formula & symmetry & functional & result \\
\hline
CsCoTiO$_4$ & Pmmn & r2SCAN+rVV10 & modulus of elasticity in shear 35.7 GPa; E-modulus 94.7 GPa \\
RbLiTe & P6$_3$/mmc & HSE06 & computed direct band gap 2.90 eV \\